Computed values

ordered Sr₀.₅Ca₀.₅S (I4₁/amd); r2SCAN; E_form -2.44 eV atom⁻¹
PuRuB4 (Cmmm); HSE06 (remark: not the ground state); density of electronic states g(E) within roughly 0.4 eV on either side of the Fermi level 0.117 states/eV per atom; spin polarization ratio near the Fermi energy 21.92 %; maximum local spin moment 4.406 μB
CoPt₂Pd (R3̄m), (112̄0) facet, 8.1 Å film; WC; density of electronic states g(E) within roughly 0.2 eV on either side of the Fermi level 1.322 states/eV per atom; spin polarization ratio near the Fermi energy -29.04 %; maximum local spin moment 2.135 μB
SrCa3Rh (R-3m), Cd substituting for Ca, 1 in 21; HISS; density of electronic states g(E) within roughly 0.4 eV on either side of the Fermi level 0.611 states/eV per atom
TaW₃S₅Se₃ (P1), neutral sulfur vacancy (site 2 of 5), 24-atom cell; rev-vdW-DF2 (remark: doubtful: the average over energy may be far from the value at the Fermi level itself, and can even change the other way); density of electronic states g(E) within roughly 0.4 eV on either side of the Fermi level 0.169 states/eV per atom
Pt₃Ni₄ (Immm), (010) facet, 5.4 Å film; PBEsol; surface formation energy 2.45 J m-2
Sr2Ag2ZrS5 (C2/m), (010) surface, 7.7 Å film; PBEsol; calculated energy band gap 1.80 eV
TiAuAl (I4mm); r2SCAN-L; calculated energy band gap 0.00 eV
AlSb (aluminum antimonide) (P4₂/mnm), (001) facet, 10.9 Å film; HISS+SOC; ionization energy 5.31 eV; vs expt.: AlSb (phase not stated): ionisation energy = 5.22 eV (photothreshold)
As₂O₃ (diarsenic trioxide), neutral oxygen vacancy (site 1 of 3) in a sheet, 20-atom cell; PBEsol; EA 2.63 eV
Ag₃Ga₂AlSeS₅ (P1); PET-OMat-S+D3(BJ) (machine-learned potential); shear modulus (VRH average) 17.17 GPa; aggregate Young's modulus Y (VRH) 47.41 GPa; largest normal-mode wavenumber at the simulation cell's Brillouin-zone center 451.3 cm^-1; E_mix (ref. Ag₃Ga₂AlSe₆ and Ag₃Ga₂AlS₆, both I4̄) 4.516 meV/atom; Poisson's ratio (Hill) 0.381; longitudinal sound velocity v_l (polycrystalline) 4.367 km/s
MgVN2 (R-3m), (10-10) surface, 5.8 Å film; r2SCAN+D3(BJ)-ATM; density of electronic states g(E) within roughly 0.2 eV on either side of the Fermi level 0.130 states/eV per atom; spin polarization ratio near the Fermi energy 80.86 %; maximum local spin moment 1.579 μB
RuNi₂Cu₂Al₅ (P4/mmm), (110) facet, 4.2 Å film; HSE06; workfunction 4.72 eV
Zr2FeSi2 (C2/m), (010) surface, 7.7 Å film; HSE06; calculated energy band gap 0.00 eV
Cs₂VF₆ (Fm3̄m), chromium-for-vanadium substitution, 1 in 4; r2SCAN+rVV10 (remark: doubtful: the run may have ended in a false, metastable or unconverged electronic or spin state); maximum local spin moment 2.208 μB
ThPtIn (P-62m), (10-10) surface, 6.5 Å film; N12 (remark: doubtful: it includes the strain energy of another functional's geometry); surface formation energy 1.62 J m-2
In₃S₄ (P1̄), selenium-for-sulfur substitution (5-fold site), 1 in 20; r2SCAN; a-axis length 3.844 Å; length of lattice vector b 6.570 Å; lattice parameter c 7.306 Å; average distance from the impurity site to the 5 nearest atoms 2.818 Å; relative variation of the volume per atom 0.881 %
orthorhombic magnesium tin nitride; HSE06; crystallographic density D_x 5.136 g/cc; nearest-neighbor distance averaged over all atoms 2.064 Å; a-axis length 5.901 Å; length of lattice vector b 6.864 Å; lattice parameter c 5.461 Å; avg. distance from Sn to its 4 NNs 2.060 Å
Li₂SrSe₂ (P3̄m1); SG4; frequency of the lowest Γ-point optical mode (negative values denote imaginary frequencies) 100.9 cm^-1; average electronic part of the relative permittivity 5.016; n_avg (long-wavelength limit, mean over directions) 2.240; n_e − n_o -0.003
chalcopyrite zinc tin nitride (I4̄2d), (110) facet, 6.7 Å film; HSE12; ionization energy 6.28 eV
WCr2, (001) film, about 13 Å thick; PBEsol; magnetic moment per atom 0.41 μB/atom
GdPdBi, slab cut parallel to the (110) plane, about 12 Å thick, with La for the outermost Gd; HSE06; calculated energy band gap 0.00 eV
HfZr₄Se₇Te₃ (P3m1), neutral hafnium on the zirconium site (site 2 of 4), 45-atom cell, from the pure elements; PET-OMat-S (machine-learned potential) (remark: doubtful: it includes the strain energy of another functional's geometry); formation energy 0.10 eV
Mg₂Pt₄AlSi₃ (P4̄m2), neutral platinum on the magnesium site, 40-atom cell, from the pure elements; r2SCAN+SOC (remark: doubtful: it includes the strain energy of another functional's geometry); formation energy 0.88 eV
Pb4Sn3Se2Te5 (Cm), In substituting for Pb (site 4 of 4), 1 in 12; HSE06; energy of substitution 0.51 eV
HfNi₂Te₃ (C2/m); OFR2 (remark: doubtful: it includes the strain energy of another functional's geometry); E_form -0.49 eV atom⁻¹
Sc₃ZnAl₂ (P4/mmm), (101) facet, 12.5 Å film; HSE06; calculated energy band gap 0.00 eV
Pd₄Te (Fdd2), (100) facet, 9.6 Å film; r2SCAN; workfunction 4.76 eV
ScNbGe (P4/nmm); r2SCAN; density of electronic states g(E) within roughly 0.2 eV on either side of the Fermi level 0.957 states/eV per atom
ScAlTaNbO8 (Cm); SevenNet-l3i5+D3(BJ) (machine-learned potential); volume 13.0 A^3/atom
ordered AlP₀.₈Sb₀.₂ (Cm); r2SCAN; volume 22.1 A^3/atom
La₂Ni₂Ga (Cmmm); r2SCAN+rVV10; density of electronic states g(E) within roughly 0.4 eV on either side of the Fermi level 0.724 states/eV per atom